Simulation summary

1. (0 1 0) In2AlP3 surface (Cc), slab thickness = 3.5 Å: LDA ionization energy 5.71 eV
2. HfZrS2Se2 (Cm): PBE+D3(BJ) volume per atom 23.0 Å³ per atom